| Compound | Space group | Functional | DOS within ~0.2 eV of E<sub>F</sub> [states/eV per atom] |
|---|---|---|---|
| Ir4PdNi | Amm2 | DFT (PBEsol) | 1.423 |